DFT results

Crystal & System & Method & Remark & Quadrupole coupling eQVzz/h of ¹¹⁵In [MHz] & Net spin on the atom (in its Voronoi cell) [electrons] \\
\hline
c-indium oxide & Cd replacing In, charge +1, spin 1, on the In site with 6 O at a mean 2.19 Å, about C2 symmetry, nucleus: In with 6 O at 2.13 to 2.19 Å, 2.19 Å from the atom with the most spin, mean of 2 alike & r2SCAN on HSE06 geometries & a lower, rearranged state exists & -94.1 & -0.007 \\